Simulation summary

- bare Mo(110), surface Mo atom (bonded to 10 Mo, and to Si of the adsorbate; level with the adsorbate-free surface's top heavy atom; one of 4 alike) beside reacted SiBr4 (split into BrSi (on Mo) and 3 × Br (on Mo)), coverage 0.89 per nm²: r2SCAN ΔSCF on r2SCAN+rVV10 geometries (remark: its lab check passed, but had no case like this; other products may be lower) BE(Mo 3d5/2) relative to the Fermi edge with single-line experimental calibration 227.57 eV, binding energy offset of the molybdenum 3d5/2 photoemission peak from the substrate's own peak -0.32 eV, Mo 3d5/2 initial-state shift vs. the substrate line -0.29 eV, final-state (screening) contribution to the Mo 3d5/2 binding energy shift from the substrate line -0.03 eV
- amorphous oxide of In and Ga in the atomic ratio 2:1, O atom (of a hydroxyl; neighbours In at 2.17 Å (which has 6 O), In at 2.20 Å (6 O), In at 2.27 Å (6 O); H at 0.974 Å; 0.97 Å from the defect) at an O vacancy holding two H (charge +2; as one H on metal and a hydroxyl; the missing O was bonded to 1 In and 2 Ga; nearest metals Ga at 2.0 Å, Ga at 2.1 Å, In at 2.4 Å, In at 3.0 Å and Ga at 3.7 Å): DFT-r2SCAN (remark: not checked against measurements; a learned potential made the glass; without the cell's charged background, about 0.2 eV higher per unit of positive charge; with the core hole its sign may differ) initial-state ΔBE(O 1s) vs. the O mean in the defect-free film 1.58 eV, initial-state chemical shift of the O 1s XPS binding energy from the same atom's defect-free value 2.16 eV
- amorphous InGaZnO_x (In/Ga/Zn molar ratio 4/1/1), metal with a share of the trapped electrons at an O vacancy (charge 0): r2SCAN ΔSCF (remark: not checked against measurements; a learned potential made the glass; some sites may ionize in a larger cell; some sites aren't minima in HSE06; some sites include a lasting rearrangement of the glass) In 3d ⟨ΔE_b⟩ over the 7 sites with bonds to 5 O (zero at the mean In binding energy of the film without defects) -0.20 eV
- AlSb (F-43m) with C replacing 1.56% of the Sb atoms (2.7×10²⁰ cm⁻³), periodically repeated neutral impurity, at the pure host's r2SCAN+rVV10 lattice constants, SOC not included: DFT-r2SCAN (remark: not checked against measurements) free holes per dopant 1
- cubic indium(III) phosphide in F4̄3m, No. 216, Si on the P site, charge 0, spin 1/2, about Cs symmetry, nucleus: In with 3 P at 2.54 to 2.56 Å and 1 Si at 2.65 Å, 2.65 Å from the atom with the most spin: DFT-HSE06 (remark: sensitive to the k-mesh; rough, as it's sensitive to the k-mesh; the isotropic part lacks core polarization) ¹¹⁵In isotropic hyperfine constant -31.7 MHz, ¹¹⁵In dipolar hyperfine coupling T (A∥ = A_iso + 2T) 60.8 MHz
- Zn(C₂H₅)₂* dissociation to Zn(C₂H₅)* + C₂H₅* on C₂H₅-precovered Rh(111) (5.0 C₂H₅ nm⁻²), in-plane cell area 1.01 nm²: harmonic transition-state theory on RPBE//rev-vdW-DF2 (remark: an adsorbed state may be short-lived; only a state on top of the layer, and a chemisorbed one may have been missed; the saddle has no imaginary mode on a rigid slab; getting through the layer probably has a higher barrier; the saddle is mainly another motion than the bond's breaking; may be too fast, as any rise to the separated fragments isn't counted; the reactant is unbound in this method, so this means little) log10(k_f/s⁻¹) at 200 °C -2.7, log10(k_f/s⁻¹) at 300 °C -0.3, log10(k_f/s⁻¹) at 400 °C 1.4
- the aqueous half-reaction [SbOF3(OH)2]²⁻ + 2 H⁺ + 2 e⁻ ⇌ [SbF3(OH)2]²⁻ + H2O: ωB97M-V/SMD//B3LYP-D4 with 12 explicit outer waters plus a DLPNO-CCSD(T) correction found without them (remark: the method's mean absolute error on like measurements is 0.08 V; a structure keeps a stray imaginary mode) standard reduction potential vs. SHE 0.46 V
- Si(111) with one F bonded to every outermost Si atom, etch step (*Si)2SiF2 + Br(g) → (*Si)SiBrF2 + *Si• (Br• breaking the Si-Si back bond; once the site has reacted with 1 F2), surface area of 1.15 nm² per cell: HSE06-D3(BJ)//r2SCAN+rVV10 with a CCSD(T) cluster correction (remark: not checked against measurements; an adsorbed atom starts beneath the surface; without the halogen atom's spin-orbit coupling) adsorption energy before reaction (negative if bound) -0.10 eV
- fluorinated wurtzite ZnO(101̄0) with 11.9 F per nm², C atom (bonded to 3 H and O) of intact adsorbed MeOH, surface coverage 0.75 nm⁻²: r2SCAN ΔSCF on r2SCAN+rVV10 geometries (remark: not checked against measurements; the surface is metastable, as it has a lower form) C 1s binding energy shift relative to C bonded to 3 H and O in gas-phase methanol 0.02 eV, initial-state part of the C 1s shift (relative to C bonded to 3 H and O in gaseous MeOH) 1.28 eV, final-state (screening) part of the C 1s shift (relative to C bonded to 3 H and O in gaseous MeOH) -1.26 eV
- beta-silicon nitride in P6₃/m, No. 176, Sc on the Si site, charge 0, spin 1/2, about Cs symmetry, nucleus: Si with 4 N at 1.71 to 1.74 Å, 1.74 Å from the atom with the most spin, the higher in isotropic coupling's size of 2 such: DFT-HSE06 (remark: the isotropic part lacks core polarization) ²⁹Si principal hyperfine coupling constant (smallest in magnitude) 25.2 MHz, median-magnitude eigenvalue of A(²⁹Si) 25.8 MHz, ²⁹Si A-tensor eigenvalue of greatest magnitude 26.0 MHz
- bare a-InGaZnO₄ (amorphous InGaZnO₄) surface, band of the antisymmetric C-H stretch of CH3 bonded to two Zn (the higher in wavenumber of 2 such; one mode per cell) at the reacting site after the step AlMe2* → AlMe* + Me* (earlier: AlMe3 monomer dissociates at its bond to Me), in-plane cell area of 1.2 nm²: DFT-PBEsol (remark: such values missed their lab check in r2SCAN+rVV10; one small patch, and a learned potential made the glass; the product may have lower forms) harmonic wavenumber 3042 cm⁻¹
- Pt adatom on freestanding monolayer 1T-ZrS₂: rev-vdW-DF2 (remark: not checked against measurements) zero-charge defect formation energy, bulk fcc platinum reservoir 0.95 eV
- 4H-silicon carbide in P6₃mc, No. 186, Ru at an interstitial site, μ_tot(q = +1) = 1 μB, μ_tot(q = 0) = 0 μB, q = +1 in a metastable atomic configuration: DD-r2SCAN (remark: one charge is never the lowest (negative U); such values missed their lab check) vertical transition energy for radiative electron capture, initial charge state +1 1.34 eV, vertical photoionisation energy for electron release from charge state 0 2.26 eV, photon energy of vertical emission on hole capture at charge 0, if radiative 1.24 eV, vertical photoionisation energy for hole release from charge state +1 2.16 eV
- wurtzite aluminum nitride in P6₃mc, No. 186, defect pair of B on the Al site and Zr on the Al site, charge -1, spin 1, about Cs symmetry, nucleus: N with 1 B at 1.45 Å, 2 Al at 1.91 Å and 1 Zr at 2.13 Å, 2.13 Å from the atom with the most spin: r2SCAN on HSE06 geometries (remark: sensitive to the k-mesh) integrated spin magnetization in the atom's Voronoi volume 0.082 electrons
- hydroxylated α-cristobalite SiO₂(101) (single silanols, 4.9 OH/nm²), O atom (in C4H10GaO3; bonded to H and O; donating an H bond to O) of the adsorbed product of the step O-GaEt2* + O3 → O-GaEt(CH2CH2-OOOH)* (earlier: GaEt3 binds at O-H and loses Et as C2H6), surface coverage 0.61 nm⁻²: r2SCAN on r2SCAN+rVV10 geometries (remark: the product may have lower forms; less sure, as electrons probably drifted into a level that the hole pulls down) Bader charge on O in the core-hole state, including the charge of the hole -0.38 e, ΔN_Bader of the adsorbate (core-hole state minus ground state, overestimates charge transfer) 0.08
- amorphous oxide of Ga and Zn in the atomic ratio 1:2, O atom (bonded to 3 Zn; 2.99 Å from the defect) at an O vacancy (charge +2; the missing O was bonded to 1 Ga and 3 Zn; nearest metals Zn at 2.1 Å, Zn at 2.3 Å, Zn at 2.5 Å, Ga at 3.1 Å and Zn at 3.3 Å): DFT-r2SCAN (remark: such values missed their lab check; a learned potential made the glass; includes a lasting rearrangement of the glass) ¹⁷O quadrupole coupling constant (C_Q) 6.02 MHz, quadrupolar asymmetry 0.43
- B1 magnesia, Re on the Mg site, ground-state structure at each charge state q: DD-r2SCAN (remark: the supercell may bias an open shell's anisotropy; not checked against measurements) isotropic elastic dipole in charge state +2 with the Fermi level at the VBM (positive for lattice expansion) 6.7 eV
- niobium trialuminide in I4/mmm, No. 139, interstitial S diffusion, highest saddle on the diffusion path lying in the (001) plane, nearest neighbours of S: 4 Al, 2 Nb, host Al displaced from lattice positions: DFT-r2SCAN ħω of S (softer of two modes perpendicular to the path, fixed host) 39 meV, higher vibrational energy ħω of S perpendicular to the migration path (host atoms fixed) 65 meV
- MgZnSe₂ in P4̄m2, No. 115, Na on the Zn site, chemically ordered alloy: r2SCAN+rVV10 unpaired electron count at charge 0 1, unpaired electron count at charge -1 0.0
- hydroxylated α-Al2O3(0001), with 15.3 bridging OH per nm², band of the O-H stretch of weakly hydrogen-bonded OH bonded to two Al (the lower in wavenumber of 2 such; one mode per cell) at the reacting site before the step O-SiMe3* + AlMe3 → O-AlMe2* + SiMe4 (earlier: SiMe3(NMe2) binds at O-H and loses NMe2 as HNMe2), 1.4 nm² cell: DFT-PBEsol (remark: not checked against measurements; rough, from few k-points) infrared band strength per cell, summed over the two in-plane axes 47 km/mol
- gallium(III) nitride in P6₃mc, No. 186, substitutional Co on the Ga site at a pure-edge threading dislocation (b = a), Burgers vector 1/3⟨11-20⟩, line along [0001], glide plane (1-100), core structure: 5/7 ring, one defect per 10.4 Å of line: DFT-r2SCAN (remark: this method missed its lab check in Si; an electronic state is unsure) defect–dislocation binding energy at E_F = E_V + 1.14 eV, positive for attraction 1.84 eV, defect–dislocation binding energy at E_F = E_V + 1.99 eV, positive for attraction 0.97 eV
- a perfect crystal of fluorite CoSi2, pulled normal to (111) at 0 K with the lateral lattice held and no shear, in its smallest cell, which allows no slip, tension positive: RPBE (remark: not fully relaxed) normal traction at 30% strain 19.1 GPa
- SiH2(NHtBu)2 adsorbed on bare Ti(0001), coverage 0.64 per nm², reacted: split into SiC8H21N2 (on Ti) and H (on Ti), 1 Si-H bond opened: vdW-DF2 (remark: the same calculation in r2SCAN+rVV10 missed its lab check; other products may be lower) E_ads for reactive adsorption from the gas phase (negative if exothermic) -2.75 eV
- post-reaction complex of the gas-phase ligand exchange ScBr₃ + Al(N(CH₃)₂)3 → Sc(N(CH₃)₂)Br₂ + Al(N(CH₃)₂)2Br, S = 0: PBE0-D3(BJ)//ωB97X-D3(BJ) (remark: not checked against measurements) ΔH(298 K) relative to separated reactants -258.5 kJ/mol
- the aqueous cleavage of the Si-O bond of Si(CH2NH2)(OH)2-OSiH3 (a cluster model of a low-k film or a silane's monolayer) by water, 3 further explicit waters, in pure water, associative path: ωB97M-V/SMD//B3LYP-D4 (remark: this method missed its lab check) relative electronic energy of the pre-reactive complex (separated reactants set to zero) -57.9 kJ/mol, electronic energy of the first transition structure (Si–O formation accompanied by H transfer) measured from the reactants at infinite separation -10.0 kJ/mol, electronic energy of the intermediate (IM, adduct) relative to the separated-reactant asymptote -56.9 kJ/mol, electronic energy of TS2 (Si-O bond cleavage) relative to the separated reactants -27.7 kJ/mol, ΔE_el(separated reactants → product complex) -55.3 kJ/mol
- thermal ALD of Al3Ti on Al-terminated Al3Ti(110) from Ti(N(CH3)2)2Cl2, then Al(CH3)3, then H2, doses: 10 Pa for 2 s then 100 Pa for 10 s then 100 Pa for 10 s, with 5 s purges: a mean-field microkinetic model on optB88-vdW//rev-vdW-DF2 (worse than guessing on published processes) (remark: this model missed its lab check; growth from the precursor alone may be false; the model has no sink for the precursor's carbon, so any that stays limits growth; saturation is unsure, as dense layers rebuild the surface; no growth of Al3Ti, with solid TiC favoured; that may be false, as this functional puts deposition too far uphill; not yet steady) net Al growth per cycle at 200 °C -0.018 atoms/nm², net Ti growth per cycle at 200 °C 0.0054 atoms/nm²
- amorphous In-Ga oxide (In:Ga = 3:1), O atom (bonded to 2 In and 1 Ga; 2.72 Å from the defect) at interstitial H (charge +1; as a hydroxyl; nearest metals Ga at 2.4 Å, In at 2.6 Å, In at 2.7 Å, In at 3.4 Å and In at 3.6 Å): HSE06 on r2SCAN geometries (remark: such values missed their lab check; a learned potential made the glass) ¹⁷O quadrupole coupling constant (C_Q) 4.54 MHz
- amorphous InGaZnO_x (In/Ga/Zn molar ratio 2/1/1), In atom (bonded to 5 O; 3.90 Å from the defect) at an O vacancy with one H 2.3 Å away (charge -1; as H on metal; the missing O was bonded to 1 In, 1 Ga and 1 Zn; the metals nearest to the vacant site are Ga at 1.6 Å, In at 1.8 Å, Zn at 2.6 Å, Zn at 2.9 Å and Ga at 3.4 Å): DFT-r2SCAN (remark: not checked against measurements; a learned potential made the glass; metals trap two of the electrons, and in HSE06 such forms are almost never as stable as charge +1; without the cell's charged background, about 0.2 eV higher per unit of positive charge; with the core hole its sign may differ) initial-state ΔBE(In 1s) vs. the In mean in the defect-free film -0.11 eV, initial-state chemical shift of the In 1s XPS binding energy from the same atom's defect-free value -0.11 eV
- RhAl in Pm-3m, Au on Al's site: optB86b-vdW on r2SCAN geometries (remark: not checked against measurements) Au impurity formation energy, referenced to bulk Au and bulk Al 2.29 eV
- amorphous InGaZnO_x (In/Ga/Zn molar ratio 2/1/2), In atom (bonded to 6 O; 4.00 Å from the defect) at an O vacancy (charge 0; the missing O was bonded to 1 In, 1 Ga and 1 Zn; nearest metals Ga at 1.7 Å, Zn at 1.8 Å, Zn at 2.6 Å, In at 2.9 Å and Ga at 3.7 Å): LAK on r2SCAN geometries (remark: such values missed their lab check, which had only other elements; a learned potential made the glass) indium-115 quadrupolar coupling C_Q -171 MHz
- monoclinic hafnia, defect pair of Ba on the Hf site and Ta on the Hf site, total magnetic moment 0 μB for q = +1 and 1 μB for q = 0: DFT-r2SCAN (remark: one charge is never the lowest (negative U); the carrier changes its orbital on the way; from an extrapolated curve; such barriers missed their lab check, and real ones can be far lower) height of the crossing point above the initial-state minimum in the configuration coordinate diagram, electron capture at q = +1 0.02 eV, Marcus barrier for conduction-band electron capture by the +1 charge state 0.00 eV
- HfSiO4 in I41/amd, B on Si's site next to a vacancy of O, charge 0, spin 1/2, about Cs symmetry, nucleus: Si with 4 O at 1.62 to 1.64 Å, 2.95 Å from the atom with the most spin: DFT-HSE06 integrated spin magnetization in the atom's Voronoi volume 0.008 electrons, PAW-sphere s spin population of the atom 0.004 electrons, p-orbital spin population in the atom's PAW sphere 0.002 electrons, atomic d spin population ρ_d (PAW sphere) 0.002 electrons